First-principles data

KIrBeH6 (space group P312), 193Ir Mössbauer spectrum | r²SCAN | Ir isomer shift δ (vs. Ir metal): 0.35 mm/s